| crystal | case | theory | remark | W 4f7/2 core-level binding energy (CLBE, Fermi-level reference, aligned to one measured peak) [eV] | W 4f7/2 binding energy shift relative to the substrate peak [eV] | initial-state contribution to the substrate-referenced tungsten 4f7/2 binding-energy shift [eV] | final-state relaxation term in BE(W 4f7/2) − BE(substrate W 4f7/2) [eV] |
|---|---|---|---|---|---|---|---|
| bare W(110) | surface W atom (bonded to 10 W, and to O of the adsorbate; 0.1 Å above the adsorbate-free surface's top heavy atom; one of 3 alike) beside reacted NO (split into N (on W) and O (on W)), coverage 0.88 per nm² | r²SCAN ΔSCF on r²SCAN+rVV10 geometries | its lab check passed, but had no case like this; other products may be lower | 31.53 | 0.14 | 0.28 | -0.14 |